DFT results

4H SiC(10-10) on R3m ZrCl2(0001) | r2SCAN+rVV10 with HSE06 band edges | VBO (SiC relative to ZrCl2): -1.46 eV | CBO (SiC relative to ZrCl2): 0.31 eV
amorphous Al0.5In0.5O1.29N0.14/GaN interface | r2SCAN with hybrid band edges (remark: a learned potential made the glass) | valence band discontinuity (barrier for holes from GaN into Al0.5In0.5O1.29N0.14): 0.738 eV
P63/mmc Co(0001) on F-43m GaSb(110) | r2SCAN+rVV10 | smallest cross-interface atomic separation: 2.41 Å | potential step due to the interface dipole: 0.73 eV
Zr2Ga on CdS(000-1) | r2SCAN with HSE06 band edges (remark: this method failed its lab check) | n-type barrier height: 0.15 eV | p-type barrier height: 2.01 eV
CrB on AlGaAs2(110) | DFT (r2SCAN) | specific interfacial energy: 2.08 J m⁻²
orthorhombic ScGe2(021)/orthorhombic Sn2S3(101) | r2SCAN+rVV10 (remark: this method failed a lab check: work of separation) | ideal work of separation (W_sep): 0.43 J m⁻²
substitutional In on the Ge site at the GaAs/Ge(001) interface, 1.55×10¹⁴ per cm² | DFT (r2SCAN) | relative energy when substituting for Ge in the bulk-like region of Ge (main interface site = 0): 0.69 eV | E(Ge site, 7th Ge atomic layer) − E(main interface site): 0.70 eV | energy at the substitutional site in the third Ge atomic layer relative to the main interface site: 0.69 eV | E_rel (substitutional, Ge atomic layer 2, main interface site = 0): 0.80 eV | total energy with the impurity replacing Ge in the first atomic layer of Ge minus that with it at the main interface site: 0.00 eV
trigonal Sb2Te(0001)/orthorhombic PdP2O6(210) | r2SCAN+rVV10 | smallest cross-interface atomic separation: 2.63 Å | potential step due to the interface dipole: -3.04 eV
rhombohedral La4Ti3O12(01-12)/monoclinic Ga2O3(100) | r2SCAN+rVV10 | ideal work of separation (W_sep): 0.99 J m⁻² | smallest cross-interface atomic separation: 2.02 Å | potential step due to the interface dipole: -2.13 eV
Cmcm ScGe(010) on I4/mcm Ta2Si(211) | r2SCAN+rVV10 | ideal work of separation (W_sep): 2.92 J m⁻² | smallest cross-interface atomic separation: 2.57 Å | work function difference (ScGe minus Ta2Si): -1.65 eV
I41md NbP(101) on Pna21 BiInO3(010) | r2SCAN+rVV10 with HSE06 band edges (remark: this method failed a lab check: a barrier's change between two metals on one substrate) | p-type barrier height: 2.62 eV
cubic Pd3Sn(110)/rhombohedral AlF3(10-14) | r2SCAN+rVV10 (remark: this method failed a lab check: work of separation) | ideal work of separation (W_sep): 0.53 J m⁻²
amorphous ZrO2 with a crystalline Ti3Re metal gate | DFT (r2SCAN) (remark: a learned potential made the glass) | work function of the separated electrode: 4.130 eV | unrelaxed work of separation: 4.458 J m⁻²
rock-salt InTe(110)/rhombohedral LaAlO3(10-14) | r2SCAN+rVV10 | smallest cross-interface atomic separation: 2.18 Å | potential step due to the interface dipole: 0.20 eV
orthorhombic TaNi3(010)/hexagonal CdS(10-10) | r2SCAN+rVV10 (remark: this method failed a lab check: work of separation) | ideal work of separation (W_sep): 2.06 J m⁻²
I-42d ZnSnP2(100) on F-43m BeTe(100), fit 2 | hybrid DFT (HSE06) (remark: not checked against measurements) | VBO (ZnSnP2 relative to BeTe): 0.24 eV | CBO (ZnSnP2 relative to BeTe): -0.42 eV
CsCl-type TmTl(111) contact on cubic Li2S(111) | r2SCAN+rVV10 with HSE06 band edges (remark: this method failed a lab check: a barrier's change between two metals on one substrate; 4f levels left out) | n-type barrier height: 0.37 eV | p-type barrier height: 3.96 eV
Li-terminated LiAlO2(101)–V(110) interface | r2SCAN+rVV10 with HSE06 band edges | n-type barrier height: 1.56 eV
MAX-phase V2GaC(0001)/rhombohedral Ba2BiSbO6(10-11) | r2SCAN+rVV10 | smallest cross-interface atomic separation: 1.96 Å | potential step due to the interface dipole: 2.73 eV
O-terminated diamond(110) with an Y5Ge3 overlayer | r2SCAN with HSE06 band edges (remark: this method failed its lab check) | n-type barrier height: 3.15 eV | p-type barrier height: 2.15 eV
F_i at the In0.5Ga0.5P/GaAs(001) heterointerface, 0.78×10¹⁴ per cm² | DFT (r2SCAN) | ΔE_seg (GaAs bulk → interface): -0.27 eV | ΔE_seg (In0.5Ga0.5P bulk → interface): -0.19 eV
rhombohedral KPrS2(10-14)/cubic InP(110) | r2SCAN+rVV10 | ideal work of separation (W_sep): 0.60 J m⁻² | smallest cross-interface atomic separation: 2.65 Å | potential step due to the interface dipole: -1.33 eV
Ca5Au2 on O-terminated diamond(110) | DFT (r2SCAN) | specific interfacial energy: -2.01 J m⁻²
cubic MnO(100) with a rhombohedral BaSiF6(11-20) overlayer | r2SCAN+rVV10 with HSE06 band edges | VBO (BaSiF6 relative to MnO): -5.46 eV | CBO (BaSiF6 relative to MnO): 1.84 eV
GeH on HfSe2 | HSE06 with r2SCAN's spin-orbit shift (remark: unreliable, as it has next to no gap) | computed bandgap of HfSe2: 1.132 eV | computed bandgap of GeH: 1.952 eV
cubic LaRu2(111)/orthorhombic BaCl2(001) | r2SCAN+rVV10 | smallest cross-interface atomic separation: 2.49 Å | potential step due to the interface dipole: 0.43 eV
AlGaSb2(110) with a Mo2B overlayer | r2SCAN with HSE06 band edges (remark: this method failed its lab check) | n-type barrier height: 0.32 eV | p-type barrier height: 0.53 eV
I4/mcm W5Si3(110) on P-3m1 SnSe2(0001) | r2SCAN+rVV10 with HSE06 band edges (remark: this method failed a lab check: a barrier's change between two metals on one substrate) | n-type barrier height: 0.41 eV | p-type barrier height: 0.86 eV
cubic C(110)/monoclinic Cu2GeS3(010) | r2SCAN+rVV10 | smallest cross-interface atomic separation: 1.83 Å
CdSe(0001) with a V2B3 overlayer | r2SCAN with HSE06 band edges (remark: this method failed its lab check) | n-type barrier height: -0.32 eV | p-type barrier height: 1.73 eV
trigonal SrMg2N2(10-11) with an orthorhombic Rb2ZnCl4(001) overlayer | r2SCAN+rVV10 with HSE06 band edges | VBO (Rb2ZnCl4 relative to SrMg2N2): -4.25 eV | CBO (Rb2ZnCl4 relative to SrMg2N2): -1.23 eV
thortveitite-type Lu2Si2O7(110)/orthorhombic MoO3(100) | r2SCAN+rVV10 | ideal work of separation (W_sep): 0.42 J m⁻² | smallest cross-interface atomic separation: 2.40 Å | potential step due to the interface dipole: 1.02 eV